formula; case; theory; remark; initial-state Si 2p BE with the defect minus that without it, for one atom 3.8 Å from the defect center [eV]; initial-state Si 2p BE with the defect minus that without it, for one atom 3.9 Å from the defect center [eV]; initial-state Si 2p BE with the defect minus that without it, for one atom 4.0 Å from the defect center [eV]; initial-state Si 2p BE with the defect minus that without it, for one atom 4.3 Å from the defect center [eV]; initial-state Si 2p BE with the defect minus that without it, for one atom 4.4 Å from the defect center [eV]; initial-state O 1s BE with the defect minus that without it, for one atom 4.5 Å from the defect center [eV]
SiO2 on Si(001); "regular Si-Si bond with added H (charge -1; 0.3 Å into the amorphous SiO2 from the interface; nearest its centre are Si at 1.4 Å, Si at 1.8 Å and O at 1.9 Å) in a stack"; PBEsol on HSE06 geometries; "atoms' shifts narrowly missed their lab check; one small model of the interface; the passivant doesn't stay bonded at the defect"; -0.30; -0.93; -0.60; -0.31; -0.25; -0.31